Simulation summary

Be-doped wurtzite GaN with 6.25% cation substitution and compensating N vacancies on 2.08% of N sites, 0 GPa, one Ga$_{45}$Be$_{3}$N$_{47}$ quasirandom supercell, lowest of the unconstrained ferroelectric switching paths found, 48 formula units
functional: DFT (PBEsol)
remark: not checked against measurements
ferroelectric switching barrier: 106.1 meV per formula unit

polar orthorhombic (Pca21) ZrO2 with Si on 6.25% of the cation sites, (111) film at +1% biaxial strain, one quasi-random Zr30Si2O64 cell, uniform polarization reversal with the polar and spacer layers swapping roles
functional: HSE06 on r2SCAN+rVV10 geometries
remark: not checked against measurements; the polar phase is strongly distorted
ferroelectric switching barrier: 21.9 meV per formula unit

polar Pca2₁ Hf$_{0.5}$Zr$_{0.5}$O$_{2}$ containing La on 6.25% of cation sites together with compensating O-site vacancies on 1.56% of O sites, (001) epitaxial film, biaxial strain of +2%, alloy modelled by one Hf$_{15}$Zr$_{15}$La$_{2}$O$_{63}$ SQS, spatially uniform switching via a tetragonal structure
functional: r2SCAN+rVV10
remark: not checked against measurements; the tetragonal structure is no minimum here, so the path may pass by others
ferroelectric switching barrier: 56.9 meV per formula unit
ΔE(reversed − initial), same dopant site occupancy: 37.5 meV per formula unit
switched charge density along c divided by two (P$_{s}$): 39.5 μC/cm²

Pca2₁ Hf$_{0.5}$Zr$_{0.5}$O$_{2}$ with Y on 12.5% and Ta on 12.5% of the cation sites, zero external stress, single Hf$_{12}$Zr$_{12}$Y$_{4}$Ta$_{4}$O$_{64}$ SQS cell, concerted ferroelectric switching via tetragonal geometry
functional: DFT-LDA
remark: not checked against measurements
ferroelectric switching barrier: 41.4 meV per formula unit
ΔE(reversed − initial), same dopant site occupancy: -3.0 meV per formula unit
switched charge density along c divided by two (P$_{s}$): 55.6 μC/cm²

polar orthorhombic (Pca21) HfO2 with Ti on 6.25% of the cation sites, (111) film at +1% biaxial strain, one quasi-random Hf30Ti2O64 cell, lowest unconstrained path found for polarization reversal in 32 formula units
functional: r2SCAN+rVV10
remark: not checked against measurements
ferroelectric switching barrier: 57.6 meV per formula unit

boron-doped wurtzite AlN (4.17% of cation sites), uniform switching path through layered-hexagonal, (0001) film, ε$_{biax}$ = 0%, one quasirandom Al$_{46}$B$_{2}$N$_{48}$ cell
functional: r2SCAN+rVV10
remark: not checked against measurements
ferroelectric switching barrier: 426.3 meV per formula unit
ΔE(reversed − initial), same dopant site occupancy: 0.0 meV per formula unit

polar orthorhombic (Pca21) HfO2 with Nb on 12.5% of the cation sites and N on 6.25% of the anion sites, stress-free, one quasi-random Hf28Nb4O60N4 cell, uniform polarization reversal through the tetragonal structure
functional: HSE06 on r2SCAN+rVV10 geometries
remark: not checked against measurements; the tetragonal structure is distorted
ferroelectric switching barrier: 68.0 meV per formula unit

polar orthorhombic (Pca21) HfO2 with La on 12.5% of the cation sites and F on 6.25% of the anion sites, stress-free, one quasi-random Hf28La4O60F4 cell, uniform polarization reversal through the tetragonal structure
functional: r2SCAN meta-GGA
remark: not checked against measurements; the tetragonal structure is distorted
ferroelectric switching barrier: 63.7 meV per formula unit
ΔE(reversed − initial), same dopant site occupancy: 38.5 meV per formula unit
switched charge density along c divided by two (P$_{s}$): 41.1 μC/cm²

boron-doped wurtzite Al$_{0.75}$Sc$_{0.25}$N (8.33% of cation sites), (0001) film, ε$_{xx}$ = ε$_{yy}$ = -3%, single SQS cell (Al$_{32}$Sc$_{12}$B$_{4}$N$_{48}$), lowest unconstrained switching pathway found, 48 f.u. switched
functional: DFT-LDA
remark: not checked against measurements
ferroelectric switching barrier: 44.4 meV per formula unit

ZrO$_{2}$ (Pca2₁) doped with Ti at 9.38% of the cation sublattice, zero external stress, single Zr$_{29}$Ti$_{3}$O$_{64}$ SQS cell, concerted ferroelectric switching via tetragonal geometry
functional: HSE06 on r2SCAN+rVV10 geometries
remark: not checked against measurements
ferroelectric switching barrier: 33.1 meV per formula unit

HfO$_{2}$ in the polar orthorhombic Pca2_1 structure with Mo replacing 12.5% of the cations and 6.25% of the cation sites left empty for charge compensation, 0 GPa, one Hf$_{26}$Mo$_{4}$O$_{64}$ quasirandom supercell, lowest of the unconstrained ferroelectric switching paths found, 32 formula units
functional: r2SCAN meta-GGA
remark: not checked against measurements; the path passes a structure below both polar states; the saddle is unconfirmed
ferroelectric switching barrier: 8.8 meV per formula unit

polar orthorhombic (Pca21) Hf$_{0.5}$Zr$_{0.5}$O$_{2}$, (001) film, ε$_{xx}$ = ε$_{yy}$ = +2%, single SQS cell (Hf$_{16}$Zr$_{16}$O$_{64}$), lowest unconstrained switching pathway found, 32 f.u. switched
functional: DFT (PBEsol)
remark: not checked against measurements; the path passes a structure below both polar states; its saddle is one of uniform reversal
ferroelectric switching barrier: 17.5 meV per formula unit

wurtzite Ga0.75Sc0.25N with La on 8.33% of the cation sites, stress-free, one quasi-random Ga32Sc12La4N48 cell, lowest unconstrained path found for polarization reversal in 48 formula units
functional: r2SCAN meta-GGA
remark: not checked against measurements
ferroelectric switching barrier: 69.4 meV per formula unit

lanthanum-doped wurtzite GaN (16.7% of cation sites), uniform switching path through layered-hexagonal, (0001) film, ε$_{biax}$ = +1%, one quasirandom Ga$_{40}$La$_{8}$N$_{48}$ cell
functional: r2SCAN meta-GGA
remark: not checked against measurements
ferroelectric switching barrier: 412.5 meV per formula unit
ΔE(reversed − initial), same dopant site occupancy: 8.2 meV per formula unit
switched charge density along c divided by two (P$_{s}$): 115.7 μC/cm²

scandium-doped wurtzite GaN (37.5% of cation sites), 0 GPa, one Ga$_{30}$Sc$_{18}$N$_{48}$ quasirandom supercell, lowest of the unconstrained ferroelectric switching paths found, 48 formula units
functional: r2SCAN+rVV10
remark: not checked against measurements
ferroelectric switching barrier: 77.3 meV per formula unit

wurtzite Al0.67Sc0.33N with Ca on 4.17% of the cation sites and O on 4.17% of the anion sites, stress-free, one quasi-random Al30Sc16Ca2N46O2 cell, lowest unconstrained path found for polarization reversal in 48 formula units
functional: DFT (PBEsol)
remark: not checked against measurements
ferroelectric switching barrier: 55.0 meV per formula unit

Pca2₁ ZrO$_{2}$ with Gd on 12.5% and Ta on 12.5% of the cation sites, 0 GPa, one Zr$_{24}$Gd$_{4}$Ta$_{4}$O$_{64}$ quasirandom supercell, lowest of the unconstrained ferroelectric switching paths found, 32 formula units
functional: r2SCAN+rVV10
remark: not checked against measurements; the saddle is unconfirmed
ferroelectric switching barrier: 11.1 meV per formula unit

wurtzite ZnO with Be on 50% of the cation sites, stress-free, one quasi-random Zn24Be24O48 cell, lowest unconstrained path found for polarization reversal in 48 formula units
functional: r2SCAN+rVV10
remark: not checked against measurements
ferroelectric switching barrier: 39.8 meV per formula unit

La,Al-codoped polar orthorhombic (Pca2_1) HfO$_{2}$ with La on 3.12% and Al on 3.12% of the cation sites and compensating vacancies on 1.56% of the O sites, 0 GPa, one Hf$_{30}$LaAlO$_{63}$ quasirandom supercell, lowest of the unconstrained ferroelectric switching paths found, 32 formula units
functional: r2SCAN meta-GGA
remark: not checked against measurements
ferroelectric switching barrier: 33.7 meV per formula unit

Pca2₁ HfO$_{2}$ with In on 6.25% and Ta on 6.25% of the cation sites, mechanically free, single SQS configuration Hf$_{28}$In$_{2}$Ta$_{2}$O$_{64}$, uniform polarization flip, spacer layers turn polar and polar layers turn into spacers
functional: r2SCAN meta-GGA
remark: not checked against measurements
ferroelectric switching barrier: 51.8 meV per formula unit
ΔE(reversed − initial), same dopant site occupancy: 1.1 meV per formula unit
switched charge density along c divided by two (P$_{s}$): 51.7 μC/cm²

polar Pca2₁ HfO$_{2}$ containing Co on 3.12% of cation sites together with compensating O-site vacancies on 1.56% of O sites, zero stress, single Hf$_{31}$CoO$_{63}$ SQS, homogeneous polarization switching via Pbcm, O ions crossing the cation planes
functional: DFT-LDA
remark: not checked against measurements
ferroelectric switching barrier: 155.0 meV per formula unit
ΔE(reversed − initial), same dopant site occupancy: 0.0 meV per formula unit
switched charge density along c divided by two (P$_{s}$): 66.4 μC/cm²

Zn/Ta co-substituted wurtzite AlN with cation-site fractions of 8.33% Zn and 4.17% Ta, 0 GPa, one Al$_{42}$Zn$_{4}$Ta$_{2}$N$_{48}$ quasirandom supercell, lowest of the unconstrained ferroelectric switching paths found, 48 formula units
functional: DFT (PBEsol)
remark: not checked against measurements
ferroelectric switching barrier: 84.5 meV per formula unit

Mg/Ta co-substituted wurtzite AlN with cation-site fractions of 16.7% Mg and 8.33% Ta, (0001) film, ε$_{xx}$ = ε$_{yy}$ = -2%, single SQS cell (Al$_{36}$Mg$_{8}$Ta$_{4}$N$_{48}$), lowest unconstrained switching pathway found, 48 f.u. switched
functional: r2SCAN meta-GGA
remark: not checked against measurements
ferroelectric switching barrier: 86.0 meV per formula unit

polar orthorhombic (Pca21) ZrO2 with Sb on 12.5% of the cation sites and compensating vacancies on 3.12% of the O sites, stress-free, one quasi-random Zr28Sb4O62 cell, uniform polarization reversal with oxygen crossing the cation planes, through Pbcm
functional: r2SCAN+rVV10
remark: not checked against measurements
ferroelectric switching barrier: 158.4 meV per formula unit
ΔE(reversed − initial), same dopant site occupancy: 30.9 meV per formula unit
switched charge density along c divided by two (P$_{s}$): 75.2 μC/cm²

La,Ga-codoped polar orthorhombic (Pca2_1) Hf$_{0.5}$Zr$_{0.5}$O$_{2}$ with La on 3.12% and Ga on 3.12% of the cation sites and compensating vacancies on 1.56% of the O sites, mechanically free, single SQS configuration Hf$_{15}$Zr$_{15}$LaGaO$_{63}$, uniform polarization flip, spacer layers turn polar and polar layers turn into spacers
functional: DFT (PBEsol)
remark: not checked against measurements; the band's highest image may be no saddle; another path to the same state is lower
ferroelectric switching barrier: 87.5 meV per formula unit

lanthanum-doped wurtzite Al$_{0.67}$Sc$_{0.33}$N (16.7% of cation sites), uniform switching path through layered-hexagonal, (0001) film, ε$_{biax}$ = -2%, one quasirandom Al$_{24}$Sc$_{16}$La$_{8}$N$_{48}$ cell
functional: HSE06 on r2SCAN+rVV10 geometries
remark: not checked against measurements
ferroelectric switching barrier: 340.5 meV per formula unit

La,Ti-codoped polar orthorhombic (Pca2_1) ZrO$_{2}$ with La on 6.25% and Ti on 3.12% of the cation sites and compensating vacancies on 1.56% of the O sites, mechanically free, single SQS configuration Zr$_{29}$La$_{2}$TiO$_{63}$, uniform polarization flip, spacer layers turn polar and polar layers turn into spacers
functional: r2SCAN+rVV10
remark: not checked against measurements
ferroelectric switching barrier: 24.1 meV per formula unit
ΔE(reversed − initial), same dopant site occupancy: -0.6 meV per formula unit
switched charge density along c divided by two (P$_{s}$): 47.0 μC/cm²

yttrium-doped wurtzite AlN (8.33% of cation sites), 0 GPa, one Al$_{44}$Y$_{4}$N$_{48}$ quasirandom supercell, lowest of the unconstrained ferroelectric switching paths found, 48 formula units
functional: r2SCAN meta-GGA
remark: not checked against measurements
ferroelectric switching barrier: 71.0 meV per formula unit

Sr/Ti co-substituted wurtzite GaN with cation-site fractions of 8.33% Sr and 8.33% Ti, zero pressure, single Ga$_{40}$Sr$_{4}$Ti$_{4}$N$_{48}$ SQS realization, uniform (no nucleation or domain walls) switching through the layered hexagonal structure
functional: DFT (PBEsol)
remark: not checked against measurements
ferroelectric switching barrier: 364.6 meV per formula unit
ΔE(reversed − initial), same dopant site occupancy: 12.3 meV per formula unit
switched charge density along c divided by two (P$_{s}$): 126.6 μC/cm²

HfO$_{2}$ (Pca2₁) doped with Ce at 6.25% of the cation sublattice, Hf$_{30}$Ce$_{2}$O$_{64}$ SQS (one configuration), (001) film strained biaxially by -2%, collective polarization reversal with role reversal of polar and spacer layers
functional: r2SCAN meta-GGA
remark: not checked against measurements
ferroelectric switching barrier: 74.7 meV per formula unit
ΔE(reversed − initial), same dopant site occupancy: 0.0 meV per formula unit
switched charge density along c divided by two (P$_{s}$): 55.8 μC/cm²

wurtzite AlN with Be on 12.5% of the cation sites and Si on 12.5% of the cation sites, stress-free, one quasi-random Al36Be6Si6N48 cell, lowest unconstrained path found for polarization reversal in 48 formula units
functional: r2SCAN+rVV10
remark: not checked against measurements
ferroelectric switching barrier: 76.2 meV per formula unit

HfO$_{2}$ (Pca2₁) doped with Si at 6.25% of the cation sublattice, Hf$_{30}$Si$_{2}$O$_{64}$ SQS (one configuration), (111) film strained biaxially by +1%, collective polarization reversal with role reversal of polar and spacer layers
functional: HSE06 on r2SCAN+rVV10 geometries
remark: not checked against measurements; may be too low, as this method's own top may lie elsewhere
ferroelectric switching barrier: 2.4 meV per formula unit